compound; system; theory; remark; result
AlMe2Cl adsorbed on GaAs(110), with one OH on each top Ga and one H on each top As; coverage 0.74 per nm², intact; r2SCAN+rVV10; "not checked against measurements; counts from the monomer, though the vapour can be largely dimers; the surface is metastable, as it has a lower form; at best metastable, as a reacted form is lower in r2SCAN+rVV10"; adsorption energy (negative if bound) -1.95 eV
H2O2 adsorbed on Si(111), with one CH3 on each top Si atom; coverage 0.87 per nm², intact; r2SCAN+rVV10; "not checked against measurements; at best metastable, as a reacted form is lower in r2SCAN+rVV10"; adsorption energy (negative if bound) -0.21 eV
WOCl4 adsorbed on hydroxylated anatase TiO2(001), with 4.7 terminal OH per nm²; coverage 0.78 per nm², intact; ωB97M-V//r2SCAN+rVV10; "not checked against measurements; the real surface's reconstruction is left out"; adsorption energy (negative if bound) -1.23 eV
incoming Br atom adsorbed on Mo(110) with 5.3 Br per nm² already on the surface; lateral cell area: 1.12 nm²; r2SCAN+rVV10//rev-vdW-DF2; "the same calculation in rev-vdW-DF2 missed its lab check on clean surfaces; the layer rearranges into a higher form than its reference, and a lower one may exist"; "adsorption energy (negative if bound) -3.60 eV; change in adsorption energy from the clean surface (positive if weaker) 0.64 eV"
incoming F atom adsorbed on Ir(111) with 11.6 F per nm² already on the surface; lateral cell area: 1.03 nm²; r2SCAN+rVV10//rev-vdW-DF2; the same calculation in rev-vdW-DF2 missed its lab check on clean surfaces; "adsorption energy (negative if bound) -3.41 eV; change in adsorption energy from the clean surface (positive if weaker) 0.10 eV"
P(CH3)3 adsorbed on Al-terminated θ-CuAl2(001) precovered with 10.9 Al per nm²; lateral cell area: 1.46 nm²; optB88-vdW//rev-vdW-DF2; the same calculation in rev-vdW-DF2 missed its lab check on clean surfaces; "adsorption energy (negative if bound) -1.25 eV; change in adsorption energy from the clean surface (positive if weaker) -0.03 eV"
NF3 on hydroxylated h-La2O3(0001) (10.0 OH/nm²); adsorbed as the whole molecule, 0.83 per square nanometre; RPBE-D3//r2SCAN+rVV10; "not checked against measurements; one of several forms of this termination; the surface is metastable, as it has a lower form; at best metastable, as a reacted form is lower in r2SCAN+rVV10"; adsorption energy (negative if bound) -0.12 eV
Si(OEt)4 adsorbed on hydroxylated wurtzite ZnO(10-10), with 3.0 terminal OH, 3.0 bridging OH and 3.0 H2O per nm²; coverage 0.75 per nm², intact; HSE06-D3//r2SCAN+rVV10; not checked against measurements; adsorption energy (negative if bound) -0.96 eV
NH3 adsorbed on AlN(0001), with OH on three in four of the top Al atoms and H2O on the rest; coverage 1.00 per nm², intact; RPBE-D3//r2SCAN+rVV10; "not checked against measurements; the slab has an unscreened polarization field; the surface is metastable, as it has a lower form; at best metastable, as a reacted form is lower in r2SCAN+rVV10"; adsorption energy (negative if bound) -0.43 eV
H2Se on fluorinated α-Al2O3(0001) with 15.3 bridging F/nm²; adsorbed as the whole molecule, 0.73 per square nanometre; r2SCAN+rVV10 in VASP; not checked against measurements; adsorption energy (negative if bound) -0.15 eV
SiHMe3 adsorbed on a free monolayer of WSe2; adsorbed as the whole molecule, 0.66 per square nanometre; rev-vdW-DF2//r2SCAN+rVV10; not checked against measurements; adsorption energy (negative if bound) -0.32 eV
HfCl4 adsorbate on the (101) surface of α-cristobalite SiO2 bearing 2.4 Me3SiO– and 2.4 OH groups per nm²; adsorbed as the whole molecule, 0.61 per square nanometre; RPBE-D3//r2SCAN+rVV10; "not checked against measurements; distant slab atoms move, so it may depend on the cell's size; one of several forms of this termination"; adsorption energy (negative if bound) -0.59 eV
CH3CCH on Ru/Si-terminated RuSi(110) (CsCl prototype); -; rev-vdW-DF2; this method missed its lab check; "adsorption energy (negative if bound) -1.78 eV; formation energy (against CH4(g) and H2(g)) 3.05 eV"
Co(CO)3(NO) adsorbed on the bare (0001) facet of Ru; adsorbed as the whole molecule, 0.99 per square nanometre; vdW-DF2; "the same calculation in r2SCAN+rVV10 missed its lab check; partly dissociated, with a bond stretched by over 18%"; adsorption energy (negative if bound) -1.88 eV
MeOH adsorbed on bare monoclinic HfO2(001); adsorbed as the whole molecule, 0.95 per square nanometre; RPBE-D3//r2SCAN+rVV10; "the surface is metastable, as it has a lower form; at best metastable, as a reacted form is lower in r2SCAN+rVV10"; adsorption energy (negative if bound) -1.28 eV
BuSH adsorbed on bare Ge(100), with buckled dimers (p(2×2)); adsorbed as the whole molecule, 0.78 per square nanometre; rev-vdW-DF2//r2SCAN+rVV10; the same calculation in r2SCAN+rVV10 missed its lab check; adsorption energy (negative if bound) -1.09 eV
SiH2I2 on the Si-terminated (10-12) surface of TaSi2; -; rev-vdW-DF2; "this method missed its lab check; some starts fell apart, so it may be short-lived"; "adsorption energy (negative if bound) -1.16 eV; formation energy (against HI(g), SiH4(g) and H2(g)) -2.50 eV"
AlHCl2 adsorbed on the Al/Co termination of CoAl(110); -; RPBE//rev-vdW-DF2; the same calculation in rev-vdW-DF2 missed its lab check; "adsorption energy (negative if bound) -1.99 eV; formation energy (against Al(s), HCl(g) and H2(g)) -3.61 eV"
HfCl4 adsorbate on a fluorinated m-ZrO2(-111) slab, 18.0 F atoms/nm²; adsorbed as the whole molecule, 0.75 per square nanometre; ωB97M-V//r2SCAN+rVV10; "not checked against measurements; the surface is metastable, as it has a lower form; a bond of the surface opens"; adsorption energy (negative if bound) -0.95 eV
aniline adsorbed on bare RuAl(110); adsorbed as the whole molecule, 1.00 per square nanometre; r2SCAN+rVV10; this method missed its lab check; adsorption energy (negative if bound) -2.38 eV
SiH2I2 adsorbed on Si-terminated IrSi(011) (axes b < a < c); -; optB88-vdW//rev-vdW-DF2; "the same calculation in rev-vdW-DF2 missed its lab check; some starts fell apart, so it may be short-lived"; "adsorption energy (negative if bound) -0.80 eV; formation energy (against HI(g), SiH4(g) and H2(g)) -2.16 eV"
GaEt3 adsorbed on bare β-Ga2O3(010); coverage 0.73 per nm², intact; HSE06-D3//r2SCAN+rVV10; "not checked against measurements; the surface is metastable, as it has a lower form; at best metastable, as a reacted form is lower in r2SCAN+rVV10"; adsorption energy (negative if bound) -2.20 eV
atomic N adsorbed on β-Si3N4(0001) with 6.0 F and 6.0 NH per nm²; surface concentration 0.67E14 cm-2; ωB97M-V//r2SCAN+rVV10; "not checked against measurements; a bond of the surface opens"; "adsorption energy (negative if bound) -1.23 eV; adsorption energy (against half a free N2 molecule) 3.78 eV"
AlH2(MeCp) adsorbed on Al/Sc-terminated Al3Sc(111); -; RPBE//rev-vdW-DF2; "the same calculation in rev-vdW-DF2 missed its lab check; some starts fell apart, so it may be short-lived"; "adsorption energy (negative if bound) -0.96 eV; formation energy (against Al(s), CH4(g) and H2(g)) 6.89 eV"
AlMe2Cl adsorbed on a free sheet of graphene; adsorbed as the whole molecule, 0.77 per square nanometre; RPA@PBEsol//r2SCAN+rVV10; "not checked against measurements; counts from the monomer, though the vapour can be largely dimers"; adsorption energy (negative if bound) -0.43 eV
OH adsorbed on bare Al(111); coverage 0.91 per nm², intact; RPA@PBEsol//r2SCAN+rVV10; not checked against measurements; adsorption energy (negative if bound) -3.62 eV
CH3NH2 adsorbed on Si-terminated ZrSi2(021) (axes c < a < b); -; RPBE//rev-vdW-DF2; the same calculation in rev-vdW-DF2 missed its lab check; "adsorption energy (negative if bound) -0.45 eV; formation energy (against CH4(g), NH3(g) and H2(g)) 0.71 eV"
SiBr2 adsorbed on Si-terminated C54-TiSi2(111) precovered with 17.6 Si per nm²; 1.36 nm² cell; rev-vdW-DF2; "this method missed its lab check on clean surfaces; the surface itself rearranges; the layer rearranges into a lower form than its reference; the layer has a lower arrangement that the search missed; the search may have missed a lower arrangement of the layer"; adsorption energy (negative if bound) -2.97 eV
CH3 adsorbed on Si-terminated Mo5Si3(110); -; rev-vdW-DF2; this method missed its lab check; "adsorption energy (negative if bound) -2.36 eV; formation energy (against CH4(g) and H2(g)) 0.10 eV"
XeF2/freestanding 1L-MoS2 with V_S in the top S plane at a concentration of 1 per 16 sites of that plane; adsorbed as the whole molecule, 0.72 per square nanometre; HSE06-D3//r2SCAN+rVV10; "not checked against measurements; at best metastable, as a reacted form is lower in r2SCAN+rVV10"; adsorption energy (negative if bound) -0.44 eV
W(C6H6)2 adsorbate on the silicon-terminated (112) face of tetragonal-phase WSi2; -; r2SCAN+rVV10//rev-vdW-DF2; the same calculation in rev-vdW-DF2 missed its lab check; "adsorption energy (negative if bound) -1.42 eV; formation energy (against W(s), CH4(g) and H2(g)) 15.73 eV"
SiMe2(NMe2)2 adsorbed on amorphous Si2N2O with 1.7 NH2, 3.4 OH and 3.4 NH per nm²; adsorbed as the whole molecule, 0.85 per square nanometre; ωB97M-V//r2SCAN+rVV10; "not checked against measurements; one small patch, and a learned potential made the glass; the surface is metastable, as it has a lower form"; adsorption energy (negative if bound) -0.94 eV